With HSE06, we obtain for Fe_i in GaAs (gallium monoarsenide) (charge +1, spin 3/2, about C3v symmetry, nucleus: Ga with 4 As at 2.41 to 2.53 Å and 1 Fe at 2.56 Å, 2.56 Å from the atom with the most spin, mean of 3 alike) (remark: the isotropic part lacks core polarization) a smallest-magnitude principal value of the ⁶⁹Ga hyperfine tensor of -12.6 MHz, a ⁶⁹Ga A-tensor eigenvalue of intermediate magnitude of -13.0 MHz and a largest-magnitude principal value of the ⁶⁹Ga hyperfine tensor of -16.5 MHz. With HSE06, we obtain for Mn_Ga-Sc_Ga in GaN (gallium mononitride) (charge +2, spin 1, about Cs symmetry, nucleus: Ga with 4 N at 1.92 to 2.04 Å, 3.21 Å from the atom with the most spin, mean of 2 alike) (remark: the isotropic part lacks core polarization) a smallest-magnitude principal value of the ⁶⁹Ga hyperfine tensor of 23.8 MHz, a ⁶⁹Ga A-tensor eigenvalue of intermediate magnitude of 24.0 MHz and a largest-magnitude principal value of the ⁶⁹Ga hyperfine tensor of 29.2 MHz. Calculations on Ga_Mg-Na_Mg in MgO (magnesium monoxide) (charge -1, spin 1/2, about C2v symmetry, nucleus: Ga with 6 O at 2.08 to 2.29 Å, part of the defect and with the most spin) with HSE06 (remark: this charge is never the stable one; the isotropic part lacks core polarization) yield a smallest-magnitude principal value of the ⁶⁹Ga hyperfine tensor of 8069 MHz, a ⁶⁹Ga A-tensor eigenvalue of intermediate magnitude of 8070 MHz and a largest-magnitude principal value of the ⁶⁹Ga hyperfine tensor of 8086 MHz. With HSE06, we obtain for Zn_Ga-Zn_Ga in β-gallium sesquioxide (charge -1, spin 1/2, on the Ga site with 4 O at a mean 1.84 Å and the Ga site with 4 O at a mean 1.84 Å, about Cs symmetry, nucleus: Ga with 6 O at 1.89 to 2.11 Å, 3.54 Å from the atom with the most spin) (remark: the isotropic part lacks core polarization) a smallest-magnitude principal value of the ⁶⁹Ga hyperfine tensor of -3.17 MHz, a ⁶⁹Ga A-tensor eigenvalue of intermediate magnitude of -4.41 MHz and a largest-magnitude principal value of the ⁶⁹Ga hyperfine tensor of -4.45 MHz. Calculations on Cd_Ga-O_P in GaP (gallium monophosphide) (charge -1, spin 1/2, about C3v symmetry, nucleus: Ga with 4 P at 2.36 to 2.38 Å, 4.0 Å from the atom with the most spin, mean of 6 alike) with HSE06 (remark: this charge is never the stable one; probably depends on the cell's size; the isotropic part lacks core polarization) yield a smallest-magnitude principal value of the ⁶⁹Ga hyperfine tensor of 109 MHz, a ⁶⁹Ga A-tensor eigenvalue of intermediate magnitude of 111 MHz and a largest-magnitude principal value of the ⁶⁹Ga hyperfine tensor of 119 MHz.